Computed values

1. calcium yttrium telluride (CaY2Te3) (P-3m1, trigonal), I at the Te position (I_Te) (next to 3 Ca and 3 Y), 1 in 27: vdW-DF-cx near-Fermi-level density of states (DOS, window half-width ≈ 0.4 eV) 0.418 states/eV per atom
2. zirconium tungsten nitride (Zr3WN6) (Cmc2_1, orthorhombic), neutral Zr vacancy (V_Zr) (site 2 of 2), 40-atom cell, from the pure elements: DFT-PBEsol formation enthalpy 7.71 eV
3. hafnium germanide (Hf3Ge2) (P4/mbm, tetragonal), Re at the Ge position (Re_Ge), 1 in 12: MS-B86bl (remark: doubtful: it includes the strain energy of another functional's geometry) substitutional energy 2.26 eV
4. Zr2Sn2S7Se (Pm, monoclinic), freestanding sheet, 1 layer: rVV10 (remark: doubtful) IP 6.63 eV
5. CuAl2AsSe2 (I-4m2): vdW-DF2 (remark: doubtful: it includes the strain energy of another functional's geometry) E_form -0.66 eV per atom
6. sodium nickel oxide (NaNiO2) (Pmmn, orthorhombic): DFT-PBEsol calculated VBM–CBM gap 0.00 eV
7. Ti3Mn8Al (P3m1), Zr substituting for Ti (next to 3 Al, 12 Mn and 1 Ti), 1 in 9: DFT (LDA) (remark: doubtful: it includes the strain energy of another functional's geometry) substitutional energy 0.39 eV
8. scandium nickel aluminum silicide (Sc2NiAl4Si2), film, in (001) orientation,, about 9 Å thick (on the ordered crystal's own axes), with Lu for the outermost Sc: DFT (LDA) WF 3.28 eV
9. rubidium scandium oxide (RbScO2) (I-42d, tetragonal): DFT-r2SCAN unit-cell edge length a 5.980 Å, c-axis lattice parameter 8.507 Å
10. Mg3AuZn2 (P4/mmm), Al substituting for Zn, 1 in 8: DFT-r2SCAN near-Fermi-level density of states (DOS, window half-width ≈ 0.4 eV) 0.274 states/eV per atom
11. iron palladium platinum boride (Fe4PdPtB4) (P4/m, tetragonal): revTPSS near-Fermi-level density of states (DOS, window half-width ≈ 0.4 eV) 0.655 states/eV per atom, spin polarisation in the vicinity of the Fermi level -31.00 %, largest atomic spin magnetic moment 2.194 Bohr magnetons
12. CaFAt (P4/nmm, tetragonal): r²SCAN+D3(BJ) hole conductivity effective mass (directional harmonic mean) 0.666 m₀